DFT results

In experiments on GdAlO3 (Pnma), the shear modulus is 120 GPa (perovskite, isotropic aggregate value). According to r²SCAN, gadolinium orthoaluminate perovskite has a G of 123 GPa and a Young modulus of 307 GPa.
At the GGA-PBEsol level, Sc6As5Te (C2/m) shows a G of 57 GPa and a Young modulus of 141 GPa.
According to r²SCAN, Y3GaN2 (P63/mmc) has a G of 75 GPa and a Young modulus of 183 GPa.
According to r²SCAN, Li2CuSb (F-43m) has a G of 39 GPa and a Young modulus of 96 GPa.
At the r2SCAN+rVV10 level, Sr3Mg2Sb4 (C2/m) shows a G of 23 GPa and a Young modulus of 58 GPa.
According to GGA-PBEsol, Ca3GeN (Pm-3m) has a G of 39 GPa and a Young modulus of 97 GPa.
According to r2SCAN+rVV10, KNbSe2 (P63/mmc) has a G of 43 GPa and a Young modulus of 106 GPa.
Experiment gives SiO2 (amorphous) a Young's modulus of 73 GPa (bulk). Experiment gives SiO2 (amorphous, vitreous) a shear modulus of 31.5 GPa. According to r²SCAN, moganite (silicon dioxide) has a G of 29 GPa and a Young modulus of 64 GPa.